Simulation summary

crystal & space group & case & method & remark & lowest plasmon energy (best-conducting or mean polarization) [eV] \\
\hline
Hg2Ga3 & I-43d & - & r2SCAN, for the best-conducting or the mean polarisation & - & 11.39 \\
BaY3Te4 & R-3m & - & r2SCAN, for the best-conducting or the mean polarisation & above a zero of ε1 at 1.93 eV that is too damped to count & 14.47 \\
monoclinic TaS3 & P21/m, No. 11 & - & r2SCAN, for the best-conducting or the mean polarisation & - & 2.93 \\
monoclinic Sc6SeS4 & C2/m, No. 12 & - & r2SCAN, for the best-conducting or the mean polarisation & above a zero of ε1 at 0.65 eV that is too damped to count & 18.85 \\
rhombohedral LiSc3S4 & R-3m, No. 166 & - & r2SCAN+rVV10, for the best-conducting or the mean polarisation & - & 1.90 \\
tetragonal ZrNb3O8 & P-4m2, No. 115 & - & r2SCAN, for the best-conducting or the mean polarisation & - & 2.37 \\
cubic TiTa3N4 & Pm-3m, No. 221 & - & r2SCAN, for the best-conducting or the mean polarisation & - & 4.00 \\
tetragonal In6Ga & P4/mmm, No. 123 & - & r2SCAN, for the best-conducting or the mean polarisation & - & 11.32 \\
orthorhombic LaBiTe5 & Cmcm, No. 63 & - & r2SCAN+D4, for the best-conducting or the mean polarisation & above a zero of ε1 at 1.33 eV that is too damped to count & 15.84 \\
LiCu2Si & Fm-3m & - & r2SCAN, for the best-conducting or the mean polarisation & - & 2.10 \\
tetragonal CaN4 & I4/mmm, No. 139 & wavelength: 633, thickness: 10 & r2SCAN, for the best-conducting or the mean polarisation & - & 3.58 \\
orthorhombic LiAl5 & Cmcm, No. 63 & - & r2SCAN, for the best-conducting or the mean polarisation & - & 15.03 \\
Pd3Pb2S2 & R-3m & - & r2SCAN, for the best-conducting or the mean polarisation & above a zero of ε1 at 0.33 eV that is too damped to count & 14.49 \\
orthorhombic SrNb3O8 & Amm2, No. 38 & - & r2SCAN, for the best-conducting or the mean polarisation & - & 1.80 \\
trigonal Tb8P2Se7 & P-31m, No. 162 & - & r2SCAN, for the best-conducting or the mean polarisation & - & 1.79 \\
trigonal Ba9Sn5Br16 & P3m1, No. 156 & - & r2SCAN, for the best-conducting or the mean polarisation & - & 2.45 \\
trigonal Rb12BaSn5I12 & P3m1, No. 156 & wavelength: 555, thickness: 200 & r2SCAN, for the best-conducting or the mean polarisation & - & 2.33 \\
LaY3BiTe3 & Pm-3m & - & r2SCAN, for the best-conducting or the mean polarisation & above a zero of ε1 at 1.59 eV that is too damped to count & 15.31 \\
Ca3Ta4N8 & R-3m & - & r2SCAN, for the best-conducting or the mean polarisation & - & 1.53 \\
orthorhombic Sc4SbS2 & Cmcm, No. 63 & - & r2SCAN, for the best-conducting or the mean polarisation & above a zero of ε1 at 0.32 eV that is too damped to count & 17.24 \\
monoclinic GeTeCl2 & P21/m, No. 11 & - & r2SCAN+rVV10, for the best-conducting or the mean polarisation & above a zero of ε1 at 1.21 eV that is too damped to count & 4.72 \\
YSi2 & P6/mmm & - & r2SCAN, for the best-conducting or the mean polarisation & - & 15.87 \\
cubic Li16Cu32GaGe3Si12 & Im-3m, No. 229 & wavelength: 633, thickness: 10 & PBEsol, for the best-conducting or the mean polarisation & - & 2.02 \\
monoclinic NaSrCa2Nb4O12 & Pm, No. 6 & - & r2SCAN, for the best-conducting or the mean polarisation & - & 1.97 \\
orthorhombic Er3AsSeS & Imm2, No. 44 & - & r2SCAN+rVV10, for the best-conducting or the mean polarisation & - & 2.09 \\
rhombohedral Li7MgTe2 & R3m, No. 160 & - & r2SCAN+rVV10, for the best-conducting or the mean polarisation & above a zero of ε1 at 2.15 eV that is too damped to count & 12.54 \\
tetragonal FeCoBe2 & I4/mmm, No. 139 & - & r2SCAN, for the best-conducting or the mean polarisation & above a zero of ε1 at 0.58 eV that is too damped to count & 20.13 \\
orthorhombic NbO2 & Pbcn, No. 60 & - & r2SCAN+rVV10, for the best-conducting or the mean polarisation & above a zero of ε1 at 0.84 eV that is too damped to count & 2.64 \\
Lu4Sc9Si2S11 & P-1 & wavelength: 555, thickness: 200 & r2SCAN, for the best-conducting or the mean polarisation & - & 1.89 \\
rhombohedral Ba4PbBi2SbO12 & R-3, No. 148 & - & r2SCAN, for the best-conducting or the mean polarisation & - & 0.92 \\
tetragonal SrCa2LaIr & P4/mmm, No. 123 & - & r2SCAN, for the best-conducting or the mean polarisation & above a zero of ε1 at 1.19 eV that is too damped to count & 9.63 \\
monoclinic SbAs2Se6 & C2/c, No. 15 & - & r2SCAN+rVV10, for the best-conducting or the mean polarisation & above a zero of ε1 at 0.71 eV that is too damped to count & 18.97 \\